DFT results

With GGA-PBEsol, we obtain for a neutral Li vacancy in LiSnS2 (R-3m) (28-atom cell, from the pure elements) a defect formation enthalpy ΔH_f of 2.0 eV.

With MS-B86bl, we obtain for the (100) face of tetragonal MoRh₄Pt₄ (#139) (8.2 Å thick film) a work function of 5.0 eV.

With HSE, we obtain for the (100) face of monoclinic MoIr₅ (#12) (12.2 Å thick film) a theoretical energy band gap of 0.0 eV.

With optB88-vdW, we obtain for cubic Ti₃SnH (#221) a density of states within about 0.4 eV of the Fermi energy of 1.075 states/eV per atom.